formula	space group	functional	remark	magnetization M [μB per atom]
SrLa2Al3O9	P4/mmm	r2SCAN meta-GGA	the magnetic order is undecided	0.07